* ScPb2PS6 (#225), at a pressure of 8 GPa: optB86b-vdW average DOS within approximately ±0.2 eV of the Fermi level 0.388 states/eV per atom